Calculated properties

| Crystal | System | Functional | Remark | Result |
|---|---|---|---|---|
| aminated monoclinic HfO2(001), with 3.8 bridging NH2 and 3.8 bridging OH per nm² | surface Hf atom (bonded to 5 O and N, and to Cl of the adsorbate; 1.2 Å below the adsorbate-free surface's top heavy atom) beside intact adsorbed MoO2Cl2, coverage 0.95 per nm² | r2SCAN ΔSCF on r2SCAN+rVV10 geometries | its lab check passed, but had no case like this; the surface is metastable, as it has a lower form; less sure for a transition metal in a compound | EB(Hf 4f7/2) − EB(substrate Hf 4f7/2) 0.04 eV; Hf 4f7/2 core-level shift excluding final-state screening, relative to the same line of the substrate -0.01 eV; final-state (screening) contribution to the Hf 4f7/2 binding energy shift from the substrate line 0.05 eV |
| dehydrated a-SiO2 (strained, exposed Si sites, 1.4 free OH nm⁻²) | Hf atom (bonded to 10 C and 2 Cl, and to O of the surface) of intact adsorbed HfCp2Cl2, coverage 0.69 per nm² | PBEsol ΔSCF on r2SCAN+rVV10 geometries | not checked against measurements; one small patch, and a learned potential made the glass; the surface is metastable, as it has a lower form; less sure for a transition metal in a compound | core-level Hf 4f7/2 binding-energy shift (relative to Hf bonded to 2 Cl and 10 C in gaseous HfCp2Cl2) 0.80 eV |
| amorphous Al2O3 with 7.2 OH per nm² | Hf atom (bonded to 4 N, and to O of the surface) of intact adsorbed Hf(NEtMe)4, coverage 0.45 per nm² | HSE06 ΔSCF on r2SCAN+rVV10 geometries | not checked against measurements; one small patch, and a learned potential made the glass; the surface is metastable, as it has a lower form; at best metastable, as a reacted form is lower; less sure for a transition metal in a compound | shift in Hf 4f7/2 binding energy from that of Hf with 4 N nearest neighbours in Hf(NEtMe)4 vapour 0.78 eV |
| (2×2)-O/Ru(0001) (0.25 ML, hcp hollow) | Hf atom (bonded to 4 O, and to O of the surface) of intact adsorbed Hf(OtBu)4, coverage 0.57 per nm² | r2SCAN ΔSCF on r2SCAN+rVV10 geometries | not checked against measurements; a bond of the surface opens; less sure for a transition metal in a compound | core-level Hf 4f7/2 binding-energy shift (relative to Hf bonded to 4 O in gaseous Hf(OtBu)4, after adding the adsorbate-free surface's work function) -0.08 eV; initial-state part of the Hf 4f7/2 shift (relative to Hf bonded to 4 O in gaseous Hf(OtBu)4, after adding the adsorbate-free surface's work function) 2.00 eV; final-state (screening) part of the Hf 4f7/2 shift (relative to Hf bonded to 4 O in gaseous Hf(OtBu)4, after adding the adsorbate-free surface's work function) -2.08 eV |
| (001)-oriented monoclinic ZrO2 after surface hydroxylation (7.5 × 10¹⁴ OH/cm² in bridging sites) | Hf atom (in C7H12HfNO; bonded to O, N and 5 C, and to 3 O of the surface) of the adsorbed product of the step O-Hf(C5H5)(NMe2)2* + H2O → O-Hf(C5H5)(NMe2)(OH)* + HNMe2 (earlier: HfCp(NMe2)3 binds at O-H and loses NMe2 as HNMe2), coverage 0.93 per nm² | PBEsol ΔSCF on r2SCAN+rVV10 geometries | not checked against measurements; the product may have lower forms; less sure for a transition metal in a compound | Hf 4f7/2 XPS chemical shift relative to hafnium bonded to 3 N and 5 C in gaseous cyclopentadienyl tris(dimethylamino)hafnium 0.95 eV |